crystal	space group	system	method	remark	expansion normal to the sheet [Å]
Al (aluminum)	Fm-3m	(111) cleavage through a layer of interstitial H, H in the uncleaved crystal, H areal density 3.63 nm⁻², i.e. 1 per 4 primitive 2D cells, uncharged cell, interlayer spacing 2.30 Å at the cut	r²SCAN	estimated from the stress that remains	0.11